Simulation summary

Pt$_{2}$B in P6$_{3}$/mmc, no. 194, Ni replacing Pt, site fraction 1/16 / AM05 (remark: doubtful: it includes the strain energy of another functional's geometry) / substitution energy 0.2 eV
ScIn$_{7}$N$_{8}$ in C2/m, no. 12, C replacing N (site 1 of 4), site fraction 1/16 / GGA-PBEsol / substitution energy 3.2 eV
GeSi$_{4}$C$_{2}$ in Cm, no. 8, As replacing Si (site 5 of 8), site fraction 1/24 / AM05 (remark: doubtful: it includes the strain energy of another functional's geometry) / substitution energy 0.2 eV
β-MoSi$_{2}$, Pb replacing Si, site fraction 1/18 / GGA-PBEsol / substitution energy 3.7 eV
Zr$_{2}$Ni$_{2}$GeSb in Fdd2, no. 43, Hf replacing Zr, site fraction 1/8 / BEEF-vdW (remark: doubtful: it includes the strain energy of another functional's geometry) / substitution energy 0.2 eV
Rb$_{2}$N$_{3}$I in P4/mbm, no. 127, As replacing N (5-fold site), site fraction 1/12 / GGA-PBEsol / substitution energy 1.4 eV
Y2PTe in P63/mmc, Ta substituting for Y, 1 in 16 / PET-OMat-S (machine-learned potential) / substitution energy 3.2 eV
SrAl$_{2}$S$_{4}$ in Cccm, no. 66, Sn replacing Al, site fraction 1/12 / r²SCAN / substitution energy 3.4 eV
Y$_{6}$MoO$_{12}$ in R$\bar{3}$, no. 148, P replacing O (next to 4 Y), site fraction 1/36 / GGA-PBEsol / substitution energy 7.7 eV
TiSn3S4Te4 in C2/m, P substituting for S, 1 in 12 / GGA-PBEsol / substitution energy 1.6 eV
Rh$_{4}$Zn$_{2}$SnSi in P4/mmm, no. 123, Bi replacing Sn, site fraction 1/4 / PET-MAD-S 1.6 (machine-learned potential) / substitution energy 1.7 eV
AlB2 in P6/mmm, P substituting for B, 1 in 48 / PET-MAD-S 1.6 (machine-learned potential) / substitution energy 2.6 eV
CuCNS in P6$_{3}$mc, no. 186, Te replacing S, site fraction 1/8 / LDA (remark: doubtful: it includes the strain energy of another functional's geometry) / substitution energy 1.6 eV
Fe4Co5 in I4/mmm, Al substituting for Fe, 1 in 12 / GGA-PBEsol / substitution energy -1.0 eV
Li3PS4 in Pmn21, N substituting for S (site 2 of 3), 1 in 16 / rMS-RPBEl (remark: doubtful: it includes the strain energy of another functional's geometry) / substitution energy 2.3 eV
Cu$_{2}$SiTe$_{3}$ in Cc, no. 9, As replacing Te (site 3 of 3), site fraction 1/18 / PET-OMat-S (machine-learned potential) / substitution energy 0.4 eV